DFT results

We ran r2SCAN on the point defect V(Mn)⁰ (4-fold site) in tetragonal Mn₃B₂ (P4/mbm) (40-atom cell) and found that its average nearest-neighbor outward relaxation at the defect site is 0.054 Å and its largest displacement of a host atom is 0.099 Å. When a neutral Zn vacancy in HfRhPtZn (I-4m2) (32-atom cell) is calculated with r2SCAN, the average nearest-neighbor outward relaxation at the defect site is -0.027 Å and the largest displacement of a host atom is 0.124 Å. We ran r2SCAN on the point defect Ge(Sc)⁰ in tetragonal La₂Sc₂Ge₂N (I4/mmm) (35-atom cell) and found that its average nearest-neighbor outward relaxation at the defect site is 0.123 Å and its largest displacement of a host atom is 0.123 Å. We ran r2SCAN on a neutral Fe-on-Ir antisite in Fe3Ir (Fm-3m) (32-atom cell) and found that its average nearest-neighbor outward relaxation at the defect site is -0.028 Å and its largest displacement of a host atom is 0.028 Å. When the point defect Al(Y)⁰ (next to 6 B, 12 Ni and 2 Y) in hexagonal YNi₃AlB (P6/mmm) (36-atom cell) is calculated with r2SCAN, the average nearest-neighbor outward relaxation at the defect site is -0.060 Å and the largest displacement of a host atom is 0.160 Å. When the point defect V(Te)⁰ in monoclinic La₆Bi₃SbTe₂ (C2/m) (36-atom cell) is calculated with r2SCAN, the average nearest-neighbor outward relaxation at the defect site is 0.004 Å and the largest displacement of a host atom is 0.026 Å. When the point defect V(Co)⁰ (site 2 of 4) in rhombohedral Sc₃ZrCo₈ (R3m) (36-atom cell) is calculated with r2SCAN, the average nearest-neighbor outward relaxation at the defect site is 0.016 Å and the largest displacement of a host atom is 0.059 Å. When the point defect Si(Ag)⁰ (site 2 of 4) in tetragonal CaAg₄Al₈Si (P4mm) (28-atom cell) is calculated with r2SCAN, the average nearest-neighbor outward relaxation at the defect site is -0.007 Å and the largest displacement of a host atom is 0.070 Å. We ran r2SCAN on the point defect Ru(Ir)⁰ (site 3 of 3) in monoclinic RuIr₃ (C2/m) (32-atom cell) and found that its average nearest-neighbor outward relaxation at the defect site is -0.009 Å and its largest displacement of a host atom is 0.010 Å. We ran r2SCAN on a neutral S vacancy (site 5 of 6) in Hg2Zn5S6Te (R3m) (42-atom cell) and found that its average nearest-neighbor outward relaxation at the defect site is -0.175 Å and its largest displacement of a host atom is 0.653 Å. We ran r2SCAN on the point defect V(C)⁰ (next to 6 Ti) in trigonal ZrTi₃C₂S₂ (P3m1) (32-atom cell) and found that its average nearest-neighbor outward relaxation at the defect site is 0.102 Å and its largest displacement of a host atom is 0.102 Å. When the point defect V(Eu)⁰ in orthorhombic EuHgSnS₄ (Ama2) (28-atom cell) is calculated with PBEsol, the average nearest-neighbor outward relaxation at the defect site is 0.103 Å and the largest displacement of a host atom is 0.814 Å. We ran r2SCAN on the point defect V(Cu)⁰ (site 2 of 2) in tetragonal PtCu₆Zn (P4/mmm) (32-atom cell) and found that its average nearest-neighbor outward relaxation at the defect site is -0.026 Å and its largest displacement of a host atom is 0.049 Å. We ran r2SCAN on a neutral Rb vacancy (8-fold site) in Rb2AgAsS4 (P-1) (32-atom cell) and found that its average nearest-neighbor outward relaxation at the defect site is 0.056 Å and its largest displacement of a host atom is 0.557 Å. We ran PBEsol on the point defect V(Ru)⁰ in hexagonal RuIr₃Co₃ (P6₃/m) (28-atom cell) and found that its average nearest-neighbor outward relaxation at the defect site is -0.022 Å and its largest displacement of a host atom is 0.050 Å. We ran r2SCAN on the point defect V(Sb)⁰ in tetragonal Ti₅GaSb₂ (I4/mcm) (32-atom cell) and found that its average nearest-neighbor outward relaxation at the defect site is -0.211 Å and its largest displacement of a host atom is 1.228 Å. We ran r2SCAN on the point defect V(Fe)⁰ in monoclinic Y₃Fe₂Co₆Ni (C2/m) (36-atom cell) and found that its average nearest-neighbor outward relaxation at the defect site is -0.087 Å and its largest displacement of a host atom is 0.217 Å. When the point defect V(O)⁰ (4-fold site) in rhombohedral BaCo₂P₂O₈ (R-3) (52-atom cell) is calculated with r2SCAN, the average nearest-neighbor outward relaxation at the defect site is -0.122 Å and the largest displacement of a host atom is 0.122 Å. We ran r2SCAN+D3(BJ) on a neutral Se vacancy (site 2 of 5) in Zr4SnSe5Te5 (P3m1) (45-atom cell) and found that its average nearest-neighbor outward relaxation at the defect site is 0.385 Å and its largest displacement of a host atom is 0.408 Å. When the point defect V(Al)⁰ in trigonal AlB₂As₃ (P3m1) (54-atom cell) is calculated with r2SCAN, the average nearest-neighbor outward relaxation at the defect site is -0.288 Å and the largest displacement of a host atom is 0.386 Å. When the point defect V(N)⁰ (next to 4 In) in monoclinic In₅GaN₆ (P2) (24-atom cell) is calculated with r2SCAN, the average nearest-neighbor outward relaxation at the defect site is -0.045 Å and the largest displacement of a host atom is 0.074 Å. We ran r2SCAN on a neutral Au vacancy (site 2 of 2) in Sr2Au6AgZn (C2/m) (30-atom cell) and found that its average nearest-neighbor outward relaxation at the defect site is -0.087 Å and its largest displacement of a host atom is 0.200 Å. When a neutral Sb vacancy in Cs5CuSb2 (R-3m) (32-atom cell) is calculated with HSE06, the average nearest-neighbor outward relaxation at the defect site is 0.211 Å and the largest displacement of a host atom is 0.418 Å. When the point defect V(Cu)⁰ in Nb₂CuC MAX phase (32-atom cell) is calculated with r2SCAN, the average nearest-neighbor outward relaxation at the defect site is -0.025 Å and the largest displacement of a host atom is 0.172 Å. When the point defect V(Pt)⁰ in cubic HoPt₂ (Fd-3m) (24-atom cell) is calculated with PBEsol, the average nearest-neighbor outward relaxation at the defect site is -0.057 Å and the largest displacement of a host atom is 0.059 Å. When the point defect V(O)⁰ in orthorhombic BaLaNO (Pmc2₁) (32-atom cell) is calculated with HSE06, the average nearest-neighbor outward relaxation at the defect site is 0.129 Å and the largest displacement of a host atom is 0.181 Å. We ran r2SCAN on the point defect Cd(Zn)⁰ (next to 1 S and 3 Se) in trigonal Cd₂ZnSSe₂ (P3m1) (36-atom cell) and found that its average nearest-neighbor outward relaxation at the defect site is 0.158 Å and its largest displacement of a host atom is 0.163 Å. We ran r2SCAN on a neutral Sb vacancy in Ga3AlP2Sb2 (C2) (32-atom cell) and found that its average nearest-neighbor outward relaxation at the defect site is -0.223 Å and its largest displacement of a host atom is 0.701 Å. We ran r2SCAN on a neutral N vacancy in Ti2NAs (P63/mmc) (32-atom cell) and found that its average nearest-neighbor outward relaxation at the defect site is 0.075 Å and its largest displacement of a host atom is 0.075 Å. We ran r2SCAN on the point defect V(O)⁰ (site 4 of 4) in monoclinic MgZrTa₂O₈ (P2) (24-atom cell) and found that its average nearest-neighbor outward relaxation at the defect site is 0.057 Å and its largest displacement of a host atom is 0.158 Å. When the point defect V(Li)⁰ in cubic LiSr₂RuO₆ (Fm-3m) (40-atom cell) is calculated with r2SCAN, the average nearest-neighbor outward relaxation at the defect site is 0.036 Å and the largest displacement of a host atom is 0.036 Å. When the point defect Ir(Cu)⁰ in cubic MgIrCuAl (F-43m) (32-atom cell) is calculated with r2SCAN, the average nearest-neighbor outward relaxation at the defect site is -0.011 Å and the largest displacement of a host atom is 0.039 Å.